Relaxed structures from a DFT study of an As vacancy near the interface of HfO2 on Ga-terminated GaAs(001)

They can include metastable forms and reference structures, such as a clean host or a free molecule. Learned potentials proposed many of the starting structures, and made any amorphous part.

A periodic cell (As39Ga48H2Hf38O87, charge +2, net moment 1 μB), relaxed in r2SCAN:
214
Lattice="11.3358 0 0 0 11.3358 0 0.2078 -0.655 27.7449" pbc="T T T"
Ga 8.31 0.352 0.229
Ga 5.534 8.314 0.217
Ga 3.372 10.86 0.171
Ga 11.055 3.054 0.348
Ga 5.914 2.675 0.416
Ga 2.529 5.548 0.428
Ga 0.4 8.164 0.561
Ga 8.683 5.585 0.763
As 7.201 9.771 1.538
As 4.345 1.279 1.649
As 9.945 1.376 1.745
As 4.221 6.881 1.741
As 1.673 9.829 1.752
As 1.352 4.067 1.866
As 7.159 4.143 1.937
As 10.134 7.035 2.01
Ga 2.908 2.666 3.106
Ga 0.114 11.238 3.059
Ga 5.804 11.171 3.052
Ga 5.712 5.613 3.203
Ga 2.927 8.345 3.219
Ga 8.598 8.521 3.159
Ga 8.586 2.702 3.272
Ga 0.126 5.537 3.353
As 1.527 1.275 4.579
As 7.157 1.253 4.598
As 4.325 4.087 4.587
As 7.174 7.034 4.573
As 4.363 9.809 4.563
As 10.051 9.876 4.583
As 9.976 4.167 4.705
As 1.516 6.974 4.724
Ga 11.235 2.502 5.876
Ga 3.174 5.735 5.915
Ga 8.603 -0.105 6.016
Ga 5.788 2.71 6.01
Ga 5.781 8.438 5.999
Ga 2.927 11.177 6.011
Ga 8.517 5.595 6.053
Ga 0.081 8.449 6.051
As 4.343 1.303 7.385
As 9.978 7.009 7.413
As 7.179 9.832 7.433
As 9.994 1.285 7.526
As 7.154 4.144 7.475
As 4.409 7.024 7.518
As 1.507 9.818 7.485
Ga 0.091 -0.13 8.933
Ga 5.764 -0.09 8.864
Ga 3.056 2.656 8.917
Ga 8.579 2.739 8.913
Ga 5.789 5.573 8.932
Ga 11.318 5.643 8.904
Ga 2.924 8.414 8.912
Ga 8.556 8.413 8.867
As 1.549 1.345 10.256
As 7.168 1.294 10.306
As 4.335 4.165 10.306
As 10.02 4.16 10.302
As 1.525 6.898 10.251
As 7.18 7.03 10.324
As 4.374 9.841 10.293
As 9.925 9.812 10.292
Ga 11.329 8.307 11.589
Ga 2.98 -0.064 11.72
Ga 5.771 2.718 11.721
Ga 0.207 2.795 11.672
Ga 8.597 5.623 11.731
Ga 8.478 -0.174 11.815
Ga 2.889 5.509 11.783
Ga 5.769 8.458 11.775
As 1.505 9.689 12.845
As 10.096 1.337 12.909
As 7.168 4.217 13.121
As 4.332 6.998 13.066
As 4.377 1.368 13.187
As 9.959 7.012 13.178
As 1.513 4.109 13.274
As 7.055 9.793 13.367
Ga 11.178 10.87 14.079
Ga 8.598 2.628 14.253
Ga 2.782 8.298 14.413
Ga 5.573 5.493 14.503
Ga 0.264 5.835 14.512
Ga 5.996 0.309 14.729
Ga 3.259 2.984 14.666
Ga 8.697 8.498 14.732
O 7.577 1.264 14.899
O 9.818 9.95 14.943
O 1.626 6.988 15.066
O 4.282 4.393 15.309
H 3.347 9.311 15.43
O 0.6 -0.163 15.731
O 9.046 2.97 16.031
O 3.129 1.989 16.158
O 5.927 6.097 16.202
O 11.111 5.416 16.258
O 8.195 7.803 16.388
O 5.839 0.803 16.519
O 10.863 8.088 16.495
O 5.452 9.113 16.847
Hf 1.68 0.891 17.041
Hf 7.848 1.451 17.019
Hf 10.493 10.168 16.963
O 0.777 2.743 17.134
Hf 1.373 6.987 17.144
O 8.771 -0.209 17.192
O 3.439 7.26 17.156
O 3.357 -0.236 17.261
Hf 10.413 3.802 17.287
Hf 4.22 5.25 17.276
Hf 6.382 7.59 17.52
O 2.192 5.127 17.625
O 1.637 8.98 17.762
Hf 9.698 7.328 17.922
Hf 3.731 9.256 17.898
Hf 4.576 1.399 18.006
O 11.38 0.269 18.186
O 4.074 3.472 18.272
O 9.253 5.303 18.296
O 9.198 2.313 18.545
O 6.584 2.024 18.61
O 5.321 6.084 18.724
O 10.29 9.154 18.756
Hf 1.974 3.54 18.859
O 0.186 6.92 18.873
O 7.893 7.827 18.926
O 2.478 1.525 18.973
O 11.265 3.859 19.191
O 4.945 0.035 19.388
O 5.024 8.486 19.367
Hf 0.87 8.961 19.671
Hf 10.589 1.124 19.847
O 2.536 7.331 20.041
O 2.731 10.057 20.005
Hf 9.623 4.709 20.187
Hf 7.653 2.123 20.307
O 8.819 0.448 20.43
O 2.28 4.59 20.571
Hf 4.511 6.76 20.558
O 0.223 10.734 20.66
O 7.715 4.122 20.834
Hf 4.886 10.002 20.826
Hf 7.924 8.059 20.873
O 0.803 1.871 21.047
Hf 2.319 0.43 21.113
O 9.726 2.746 21.073
O 9.269 6.545 21.09
O 5.034 4.758 21.299
O 6.439 6.812 21.356
O 6.77 9.691 21.358
O 11.152 5.084 21.539
Hf 1.449 6.386 21.485
O 0.448 8.171 21.522
O 9.254 9.407 21.636
O 3.506 2.169 21.697
O 6.741 1.175 21.833
O 4.369 8.346 21.976
O 4.123 -0.101 22.197
Hf 3.398 4.056 22.217
Hf 8.085 -0.365 22.291
Hf 11.262 3.119 22.442
Hf 6.683 4.968 22.418
O 3.226 6.213 22.428
Hf 11.077 9.86 22.626
O 1.617 10.76 22.744
O 9.921 0.21 23.146
Hf 10.042 6.318 23.077
O 1.639 3.887 23.218
O 7.986 6.27 23.329
Hf 4.718 1.458 23.382
O 9.909 4.247 23.543
O 0.689 6.421 23.526
O 6.373 3.082 23.575
O 10.111 8.318 23.732
Hf 4.167 7.643 23.859
O 0.344 1.98 24.029
O 5.571 5.663 24.048
O 7.718 10.286 24.128
O 3.916 3.415 24.187
O 2.994 1.115 24.514
O 2.301 8.3 24.53
O 4.362 9.771 24.462
O 6.064 8.02 24.551
Hf 2.428 10.391 24.679
O 5.915 0.72 24.832
O 11.499 10.225 24.774
Hf 10.558 0.709 25.131
Hf 1.929 2.921 25.07
O 3.348 6.125 25.239
O 9.143 2.163 25.314
Hf 7.139 2.372 25.31
O 9.622 6.295 25.298
Hf 7.401 6.543 25.276
Hf 6.195 9.87 25.296
Hf 1.402 6.58 25.404
O 7.763 4.412 25.53
Hf 9.864 4.261 25.559
O 0.618 4.577 25.591
Hf 9.893 8.796 25.627
Hf 4.761 4.697 25.668
O 7.982 8.358 26.151
O 0.52 1.792 26.458
O 9.594 10.675 26.49
O 5.744 3.066 26.647
O 11.422 7.92 26.556
O 2.454 10.615 26.614
O 3.11 3.869 26.657
O 5.857 6.245 26.694
O 7.302 0.9 27.224
O 5.098 9.269 27.187
H 8.205 5.938 27.537
O 1.785 6.317 27.527
O 10.024 3.736 27.585

A periodic cell (As39Ga48H2Hf38O87, charge +3), relaxed in r2SCAN:
214
Lattice="11.3358 0 0 0 11.3358 0 0.2078 -0.655 27.7449" pbc="T T T"
Ga 8.308 0.341 0.219
Ga 5.535 8.311 0.2
Ga 3.376 10.861 0.16
Ga 11.051 3.049 0.334
Ga 5.907 2.664 0.398
Ga 2.533 5.542 0.414
Ga 0.398 8.156 0.551
Ga 8.682 5.585 0.753
As 7.198 9.766 1.533
As 4.345 1.275 1.644
As 9.941 1.372 1.735
As 4.221 6.881 1.731
As 1.67 9.827 1.733
As 1.35 4.063 1.852
As 7.155 4.138 1.915
As 10.134 7.033 2.006
Ga 0.108 11.225 3.027
Ga 5.803 11.168 3.039
Ga 2.903 2.667 3.08
Ga 8.597 8.52 3.146
Ga 8.573 2.699 3.247
Ga 5.72 5.613 3.176
Ga 2.926 8.352 3.194
Ga 0.131 5.532 3.331
As 1.529 1.258 4.552
As 7.154 1.253 4.589
As 4.33 4.082 4.569
As 7.172 7.034 4.563
As 4.361 9.809 4.553
As 10.047 9.878 4.573
As 9.966 4.172 4.686
As 1.509 6.982 4.708
Ga 11.145 2.411 5.764
Ga 3.262 5.826 5.812
Ga 8.596 -0.106 6.006
Ga 5.798 2.721 5.998
Ga 8.5 5.585 6.041
Ga 5.786 8.446 5.986
Ga 0.087 8.465 6.037
Ga 2.914 11.162 5.996
As 4.366 1.277 7.361
As 9.938 7.047 7.387
As 7.174 9.838 7.426
As 9.991 1.286 7.526
As 7.151 4.143 7.474
As 4.419 7.034 7.518
As 1.504 9.82 7.482
Ga 0.084 -0.142 8.925
Ga 5.775 -0.105 8.868
Ga 8.562 2.735 8.907
Ga 5.803 5.579 8.926
Ga 2.928 8.43 8.902
Ga 8.533 8.436 8.871
Ga 3.272 2.445 9.123
Ga 11.104 5.854 9.098
As 1.528 1.328 10.283
As 7.167 1.292 10.312
As 9.989 4.146 10.334
As 4.361 4.184 10.338
As 1.546 6.904 10.258
As 7.179 7.031 10.332
As 4.367 9.844 10.299
As 9.923 9.814 10.296
Ga 11.331 8.32 11.607
Ga 0.218 2.814 11.707
Ga 8.473 -0.177 11.823
Ga 2.975 -0.081 11.756
Ga 5.793 2.72 11.754
Ga 2.874 5.494 11.822
Ga 8.579 5.627 11.77
Ga 5.763 8.457 11.775
As 10.094 1.337 12.902
As 1.503 9.678 12.877
As 4.335 6.992 13.06
As 4.373 1.374 13.194
As 7.173 4.213 13.156
As 9.958 7.026 13.187
As 1.499 4.122 13.312
As 7.046 9.789 13.364
Ga 11.162 10.868 14.085
Ga 8.607 2.613 14.272
Ga 2.807 8.289 14.436
Ga 5.579 5.504 14.516
Ga 0.253 5.869 14.551
Ga 6.002 0.311 14.72
Ga 3.266 2.996 14.68
Ga 8.684 8.507 14.744
O 7.6 1.232 14.896
O 9.795 9.964 14.944
O 1.65 6.983 15.087
O 4.285 4.407 15.307
H 3.404 9.325 15.4
O 0.574 -0.147 15.729
O 9.036 2.963 16.045
O 3.125 2.018 16.172
O 5.933 6.11 16.206
O 11.08 5.441 16.278
O 8.201 7.807 16.39
O 5.821 0.846 16.488
O 10.891 8.113 16.493
O 5.474 9.145 16.86
Hf 1.652 0.913 17.032
Hf 7.83 1.448 17.035
Hf 10.474 10.181 16.973
O 0.774 2.77 17.115
O 3.326 -0.217 17.18
O 8.744 -0.213 17.206
Hf 1.417 7.022 17.172
O 3.48 7.285 17.181
Hf 10.402 3.809 17.296
Hf 4.227 5.259 17.285
Hf 6.37 7.6 17.541
O 2.199 5.143 17.633
O 1.677 9.002 17.785
Hf 9.716 7.324 17.905
Hf 3.774 9.341 17.935
Hf 4.55 1.383 17.979
O 11.358 0.294 18.182
O 4.071 3.47 18.27
O 9.258 5.307 18.307
O 6.547 1.964 18.642
O 9.163 2.325 18.558
O 5.339 6.058 18.733
O 10.295 9.157 18.752
Hf 1.981 3.545 18.856
O 0.202 6.934 18.873
O 7.909 7.819 18.917
O 2.478 1.518 18.96
O 4.912 -0.156 19.212
O 11.259 3.835 19.194
O 5.054 8.449 19.376
Hf 0.875 8.964 19.677
Hf 10.584 1.137 19.859
O 2.54 7.328 20.046
O 2.722 10.056 20.028
Hf 9.621 4.705 20.194
Hf 7.644 2.122 20.314
O 8.816 0.453 20.44
O 2.28 4.591 20.569
Hf 4.515 6.748 20.553
O 0.221 10.743 20.662
O 7.712 4.121 20.83
Hf 4.889 9.982 20.824
Hf 7.926 8.056 20.863
Hf 2.302 0.424 21.131
O 0.802 1.877 21.051
O 9.724 2.746 21.088
O 9.268 6.543 21.095
O 5.038 4.751 21.301
O 6.443 6.809 21.36
O 6.772 9.687 21.357
O 11.156 5.085 21.538
Hf 1.454 6.388 21.486
O 0.45 8.172 21.527
O 9.254 9.406 21.633
O 3.501 2.17 21.689
O 6.715 1.159 21.824
O 4.371 8.345 21.971
O 4.134 -0.089 22.159
Hf 3.398 4.054 22.214
Hf 8.083 -0.371 22.289
Hf 11.266 3.123 22.446
Hf 6.688 4.971 22.415
O 3.229 6.21 22.432
Hf 11.073 9.855 22.627
O 1.619 10.75 22.753
O 9.918 0.207 23.148
Hf 10.043 6.321 23.075
O 1.644 3.887 23.224
O 7.99 6.27 23.334
Hf 4.732 1.459 23.366
O 9.91 4.25 23.544
O 0.69 6.423 23.529
O 6.387 3.08 23.565
O 10.106 8.316 23.731
Hf 4.169 7.64 23.856
O 0.348 1.974 24.027
O 5.577 5.662 24.047
O 7.722 10.277 24.128
O 3.928 3.408 24.181
O 4.365 9.781 24.447
O 3.001 1.109 24.5
O 2.311 8.297 24.54
O 6.059 8.019 24.56
Hf 2.429 10.388 24.681
O 5.922 0.722 24.822
O 11.497 10.219 24.774
Hf 10.558 0.703 25.125
Hf 1.938 2.909 25.064
O 3.351 6.117 25.239
O 9.149 2.163 25.319
Hf 7.147 2.374 25.299
O 9.623 6.297 25.304
Hf 7.403 6.542 25.275
Hf 6.195 9.876 25.289
Hf 1.406 6.573 25.4
O 7.765 4.413 25.536
Hf 9.87 4.264 25.556
O 0.621 4.572 25.595
Hf 9.892 8.788 25.626
Hf 4.765 4.692 25.658
O 7.981 8.355 26.159
O 0.526 1.784 26.455
O 9.597 10.669 26.491
O 5.746 3.058 26.639
O 11.425 7.915 26.553
O 2.45 10.627 26.617
O 3.116 3.858 26.655
O 5.859 6.238 26.697
O 7.294 0.883 27.221
O 5.097 9.27 27.185
H 8.199 5.949 27.548
O 1.789 6.313 27.529
O 10.027 3.736 27.587

A periodic cell (As39Ga48H2Hf38O87, charge +3), relaxed in r2SCAN:
214
Lattice="11.3358 0 0 0 11.3358 0 0.2078 -0.655 27.7449" pbc="T T T"
Ga 8.31 0.326 0.228
Ga 5.519 8.282 0.232
Ga 3.366 10.806 0.209
Ga 5.908 2.642 0.418
Ga 11.07 3.037 0.354
Ga 2.524 5.509 0.443
Ga 0.407 8.127 0.58
Ga 8.69 5.55 0.788
As 7.205 9.732 1.53
As 4.341 1.244 1.656
As 9.959 1.344 1.735
As 4.213 6.84 1.763
As 1.697 9.733 1.827
As 1.351 4.042 1.897
As 7.143 4.115 1.951
As 10.155 6.991 2.038
Ga 5.801 11.122 3.042
Ga 2.944 2.655 3.127
Ga 0.121 11.192 3.05
Ga 5.676 5.566 3.248
Ga 8.598 8.486 3.153
Ga 8.59 2.671 3.256
Ga 2.912 8.212 3.337
Ga 0.171 5.54 3.413
As 1.541 1.234 4.556
As 7.179 1.202 4.564
As 4.296 4.077 4.634
As 7.166 7.008 4.566
As 4.361 9.765 4.563
As 10.07 9.822 4.575
As 9.969 4.15 4.694
As 1.615 6.763 4.922
Ga 11.188 2.421 5.792
Ga 5.783 2.648 5.955
Ga 0.136 8.389 6.023
Ga 5.733 8.365 6.012
Ga 2.961 11.175 6.017
Ga 8.59 11.168 6.004
Ga 8.495 5.567 6.055
Ga 2.924 5.155 6.434
As 4.322 1.345 7.384
As 9.923 7.06 7.386
As 7.119 9.826 7.412
As 9.967 1.26 7.491
As 7.107 4.14 7.451
As 4.351 6.927 7.464
As 1.507 9.818 7.462
Ga 2.917 3.125 8.428
Ga 5.733 -0.043 8.829
Ga 0.137 -0.061 8.935
Ga 8.554 2.753 8.873
Ga 2.967 8.412 8.864
Ga 8.537 8.479 8.858
Ga 5.782 5.625 8.96
Ga 11.151 5.839 9.042
As 1.635 1.55 10.03
As 4.311 4.158 10.22
As 1.547 6.951 10.249
As 7.163 1.314 10.277
As 9.987 4.161 10.296
As 7.192 7.076 10.318
As 4.368 9.87 10.253
As 9.943 9.871 10.265
Ga 2.951 0.06 11.581
Ga 0.251 2.797 11.61
Ga 11.353 8.366 11.601
Ga 5.741 2.762 11.683
Ga 2.925 5.511 11.745
Ga 8.586 5.643 11.739
Ga 8.487 -0.134 11.807
Ga 5.762 8.503 11.761
As 1.53 9.793 12.79
As 10.11 1.38 12.872
As 4.327 7.031 13.026
As 4.359 1.398 13.132
As 7.146 4.24 13.101
As 1.517 4.148 13.224
As 9.966 7.046 13.156
As 7.065 9.829 13.338
Ga 11.176 10.906 14.073
Ga 8.606 2.659 14.251
Ga 2.796 8.352 14.395
Ga 5.572 5.544 14.503
Ga 0.281 5.885 14.528
Ga 5.996 0.36 14.708
Ga 3.253 3.035 14.66
Ga 8.71 8.516 14.757
O 7.594 1.28 14.87
O 9.819 9.974 14.92
O 1.638 7.048 15.05
O 4.278 4.439 15.284
H 3.383 9.366 15.386
O 0.583 -0.134 15.722
O 9.041 2.995 16.026
O 3.123 2.023 16.121
O 11.113 5.445 16.247
O 5.933 6.132 16.198
O 8.2 7.832 16.395
O 5.826 0.876 16.476
O 10.878 8.126 16.485
O 5.474 9.16 16.864
Hf 1.663 0.934 17.023
Hf 7.844 1.476 17.023
Hf 10.489 10.197 16.968
O 0.786 2.788 17.105
O 3.337 -0.198 17.174
O 8.76 -0.187 17.169
Hf 1.417 7.042 17.153
O 3.478 7.304 17.169
Hf 10.415 3.827 17.286
Hf 4.228 5.277 17.276
Hf 6.365 7.615 17.549
O 2.202 5.165 17.629
O 1.677 9.017 17.781
Hf 9.714 7.349 17.917
Hf 3.774 9.358 17.939
Hf 4.561 1.389 17.986
O 11.371 0.306 18.175
O 4.077 3.48 18.244
O 9.277 5.324 18.3
O 9.18 2.337 18.539
O 6.561 1.966 18.637
O 5.335 6.065 18.729
O 10.302 9.178 18.75
O 2.49 1.54 18.942
Hf 1.989 3.562 18.856
O 0.207 6.953 18.852
O 7.906 7.828 18.925
O 4.917 -0.153 19.212
O 11.27 3.853 19.186
O 5.047 8.45 19.376
Hf 0.885 8.962 19.683
Hf 10.596 1.135 19.857
O 2.726 10.061 20.03
O 2.535 7.33 20.06
Hf 9.626 4.708 20.193
Hf 7.657 2.121 20.315
O 8.829 0.451 20.429
O 2.292 4.593 20.575
Hf 4.513 6.745 20.562
O 0.23 10.742 20.669
O 7.72 4.121 20.836
Hf 4.89 9.981 20.831
Hf 7.924 8.047 20.877
O 0.808 1.875 21.053
O 9.733 2.746 21.077
O 9.274 6.54 21.097
Hf 2.296 0.413 21.159
O 5.038 4.743 21.307
O 6.776 9.689 21.343
O 6.44 6.801 21.366
O 11.157 5.08 21.543
Hf 1.455 6.383 21.506
O 0.449 8.167 21.529
O 9.256 9.398 21.637
O 3.489 2.16 21.71
O 6.734 1.162 21.817
O 4.374 8.343 21.976
O 4.142 -0.093 22.168
Hf 3.401 4.046 22.23
Hf 8.086 -0.373 22.287
Hf 6.685 4.956 22.43
O 3.234 6.207 22.442
Hf 11.265 3.119 22.455
Hf 11.072 9.845 22.64
O 1.624 10.733 22.769
Hf 10.041 6.31 23.088
O 9.916 0.192 23.16
O 1.64 3.884 23.229
O 7.986 6.262 23.339
Hf 4.715 1.447 23.401
O 0.688 6.417 23.541
O 6.377 3.062 23.579
O 9.912 4.241 23.555
O 10.106 8.31 23.741
Hf 4.162 7.634 23.867
O 0.347 1.963 24.03
O 5.576 5.641 24.06
O 7.685 10.273 24.11
O 3.918 3.394 24.196
O 2.993 1.09 24.53
O 4.356 9.771 24.465
O 6.049 8.003 24.573
O 2.304 8.285 24.551
Hf 2.418 10.371 24.723
O 5.91 0.713 24.847
O 11.499 10.208 24.788
Hf 10.558 0.696 25.14
Hf 1.929 2.905 25.08
O 3.352 6.109 25.247
O 9.147 2.153 25.324
Hf 7.142 2.36 25.317
O 9.623 6.289 25.31
Hf 7.398 6.533 25.286
Hf 6.188 9.86 25.305
Hf 1.407 6.557 25.421
O 7.763 4.401 25.539
Hf 9.861 4.253 25.575
O 0.616 4.559 25.601
Hf 9.902 8.77 25.643
Hf 4.763 4.68 25.681
O 7.983 8.349 26.15
O 0.531 1.773 26.462
O 9.59 10.655 26.487
O 11.431 7.899 26.579
O 5.746 3.047 26.658
O 3.11 3.846 26.664
O 5.861 6.219 26.712
O 2.438 10.566 26.661
O 7.299 0.871 27.228
O 5.087 9.235 27.202
O 1.789 6.283 27.539
O 10.028 3.709 27.597
H 8.227 5.916 27.564

A periodic cell (As39Ga48H2Hf38O87, charge -4, net moment 1 μB), relaxed in r2SCAN:
214
Lattice="11.3358 0 0 0 11.3358 0 0.2078 -0.655 27.7449" pbc="T T T"
Ga 3.37 10.843 0.235
Ga 8.309 0.392 0.264
Ga 5.514 8.322 0.294
Ga 11.083 3.062 0.42
Ga 5.924 2.696 0.466
Ga 2.504 5.542 0.498
Ga 0.411 8.168 0.6
Ga 8.699 5.594 0.787
As 7.203 9.791 1.549
As 4.356 1.273 1.646
As 9.951 1.382 1.768
As 4.201 6.876 1.769
As 1.693 9.81 1.781
As 1.354 4.068 1.941
As 7.165 4.168 1.942
As 10.124 7.061 2.016
Ga 5.803 11.179 3.12
Ga 0.189 -0.046 3.167
Ga 2.944 2.617 3.224
Ga 8.592 8.54 3.226
Ga 8.625 2.762 3.343
Ga 5.677 5.574 3.277
Ga 2.874 8.297 3.33
Ga 0.083 5.581 3.467
As 7.188 1.262 4.612
As 4.279 4.125 4.628
As 7.136 7.058 4.591
As 4.356 9.803 4.589
As 10.064 9.898 4.611
As 1.449 1.386 4.678
As 10.014 4.126 4.787
As 1.585 6.883 4.844
Ga 2.915 -0.079 5.996
Ga 5.739 2.705 6.001
Ga 8.56 5.62 6.04
Ga 8.678 -0.024 6.099
Ga 0.082 8.384 6.059
Ga 5.709 8.394 6.091
Ga 2.612 5.026 6.427
Ga 0.499 3.267 6.457
As 4.254 1.4 7.437
As 10.136 1.456 7.412
As 4.263 6.886 7.397
As 7.176 9.853 7.414
As 7.148 4.159 7.467
As 10.044 6.933 7.48
As 1.506 9.829 7.474
Ga 2.658 3.233 8.506
Ga 0.351 5.103 8.541
Ga 5.712 -0.046 8.803
Ga 8.591 8.402 8.806
Ga 0.098 -0.014 8.878
Ga 8.639 2.734 8.871
Ga 5.717 5.608 8.89
Ga 2.917 8.328 8.86
As 1.64 1.463 10.139
As 1.44 6.809 10.159
As 9.959 9.829 10.246
As 7.159 1.309 10.272
As 4.306 4.129 10.264
As 10.035 4.22 10.269
As 7.178 7.044 10.292
As 4.345 9.839 10.252
Ga 11.365 8.278 11.498
Ga 2.939 -0.011 11.607
Ga 0.193 2.781 11.565
Ga 8.494 -0.165 11.724
Ga 5.757 2.76 11.658
Ga 2.904 5.542 11.681
Ga 8.603 5.614 11.665
Ga 5.761 8.472 11.712
As 1.501 9.708 12.808
As 10.102 1.34 12.889
As 7.174 4.235 13.116
As 4.333 7.015 13.065
As 4.381 1.374 13.164
As 1.52 4.099 13.236
As 9.961 7.012 13.152
As 7.061 9.809 13.333
Ga 11.174 10.871 14.04
Ga 8.615 2.652 14.215
Ga 2.751 8.311 14.351
Ga 5.568 5.48 14.47
Ga 0.272 5.808 14.454
Ga 3.256 2.978 14.627
Ga 6.006 0.331 14.673
Ga 8.694 8.493 14.662
O 7.572 1.314 14.921
O 9.827 9.942 14.965
O 1.615 6.983 15.068
O 4.284 4.381 15.34
H 3.246 9.239 15.518
O 0.599 -0.157 15.733
O 9.07 2.973 16.042
O 3.136 2.009 16.183
O 5.946 6.062 16.21
O 11.122 5.431 16.271
O 8.222 7.799 16.388
O 5.851 0.787 16.524
O 10.883 8.093 16.511
O 5.484 9.065 16.794
Hf 10.498 10.17 16.934
Hf 1.692 0.892 17.026
Hf 7.849 1.463 16.993
Hf 1.367 6.962 17.107
O 3.44 7.212 17.147
O 8.787 -0.188 17.209
O 0.768 2.734 17.156
O 3.364 -0.244 17.284
Hf 10.421 3.821 17.274
Hf 4.229 5.231 17.263
Hf 6.426 7.553 17.479
O 2.194 5.107 17.628
O 1.652 8.949 17.763
Hf 3.747 9.206 17.787
Hf 9.712 7.333 17.916
Hf 4.586 1.409 17.984
O 11.399 0.258 18.19
O 4.082 3.471 18.299
O 9.243 5.306 18.304
O 6.593 2.062 18.593
O 9.202 2.324 18.564
O 5.333 6.084 18.728
O 10.296 9.154 18.754
Hf 1.975 3.534 18.867
O 0.19 6.914 18.882
O 7.898 7.812 18.934
O 2.474 1.525 18.98
O 11.267 3.874 19.195
O 4.981 8.5 19.33
O 4.962 0.101 19.421
Hf 0.879 8.959 19.66
Hf 10.594 1.122 19.831
O 2.721 10.071 20.029
O 2.537 7.326 20.054
Hf 9.621 4.704 20.19
Hf 7.666 2.122 20.289
O 8.83 0.44 20.416
Hf 4.511 6.76 20.548
O 2.284 4.589 20.58
O 0.212 10.733 20.661
O 7.712 4.115 20.845
Hf 4.862 10.01 20.791
Hf 7.918 8.046 20.878
O 0.797 1.876 21.04
Hf 2.319 0.44 21.119
O 9.726 2.742 21.078
O 9.265 6.535 21.102
O 5.035 4.756 21.308
O 6.764 9.696 21.296
O 6.435 6.806 21.362
O 11.149 5.08 21.539
Hf 1.439 6.384 21.49
O 0.456 8.18 21.516
O 9.248 9.392 21.637
O 3.498 2.18 21.705
O 6.762 1.175 21.814
O 4.377 8.345 21.964
O 4.133 -0.092 22.187
Hf 3.401 4.063 22.244
Hf 8.074 -0.374 22.282
O 3.222 6.216 22.427
Hf 11.256 3.115 22.454
Hf 6.674 4.941 22.458
Hf 11.075 9.869 22.63
O 1.614 10.768 22.739
Hf 10.036 6.305 23.102
O 9.901 0.189 23.157
O 1.631 3.887 23.212
O 7.971 6.263 23.34
Hf 4.706 1.463 23.403
O 9.906 4.236 23.543
O 0.685 6.424 23.519
O 6.354 3.049 23.567
O 10.12 8.325 23.737
Hf 4.149 7.643 23.858
O 0.345 1.963 24.015
O 5.55 5.63 24.054
O 7.651 10.27 24.086
O 3.903 3.416 24.198
O 4.353 9.759 24.436
O 2.986 1.114 24.511
O 2.283 8.304 24.518
O 6.041 7.992 24.561
Hf 2.42 10.388 24.701
O 5.889 0.706 24.84
O 11.512 10.242 24.773
Hf 1.916 2.931 25.095
Hf 10.567 0.722 25.175
O 3.335 6.146 25.229
O 9.142 2.161 25.291
O 9.638 6.278 25.274
Hf 7.396 6.527 25.312
Hf 6.161 9.842 25.315
Hf 7.123 2.346 25.355
Hf 1.385 6.575 25.432
O 7.757 4.387 25.491
Hf 9.846 4.247 25.59
O 0.607 4.572 25.555
Hf 9.905 8.809 25.637
Hf 4.738 4.712 25.722
O 7.998 8.349 26.105
O 0.519 1.809 26.455
O 11.428 7.93 26.545
O 9.57 10.687 26.46
O 5.72 3.077 26.636
O 3.073 3.885 26.647
O 2.5 10.608 26.606
O 5.855 6.233 26.693
O 5.095 9.245 27.147
O 7.324 0.963 27.18
H 8.279 5.882 27.423
O 1.742 6.279 27.501
O 10.047 3.734 27.566
